DFT results

compound & case & functional & remark & NQCC C_Q for ¹⁷O [MHz] & EFG asymmetry parameter η \\
\hline
In-Ga-O in the amorphous phase (In:Ga at. ratio 1:1) & O atom (neighbours Ga at 1.82 Å (which has 4 O), Ga at 1.90 Å (4 O), In at 2.25 Å (5 O), In at 2.56 Å (7 O); 2.57 Å from the defect) at an O vacancy (charge +2; the missing O was bonded to 2 In and 1 Ga; nearest metals Ga at 2.5 Å, In at 2.5 Å, In at 2.6 Å, Ga at 2.7 Å and In at 3.4 Å) & HSE06 on r2SCAN geometries & such values missed their lab check; a learned potential made the glass & 4.90 & 0.35 \\